Calculated properties

compound & space group & functional & remark & energy relative to the ordered P21 structure [meV/atom] \\
\hline
CoPtAl2 & P1 & BEEF-vdW & doubtful: it includes the strain energy of another functional's geometry & -1.114 \\